Simulation summary

With r2SCAN+rVV10, we obtain for SiMe3(NMe2) adsorbed on fluorinated bixbyite Y2O3(111), with 9.3 F per nm² (non-dissociative adsorption, θ = 0.52 nm⁻²) (remark: one of several forms of this termination) a deformation energy of the surface of 0.18 eV, a deformation energy of the adsorbate of 0.21 eV, an interaction energy of the deformed adsorbate and surface of -1.40 eV and a nonlocal dispersion term of the adsorption energy of -0.46 eV.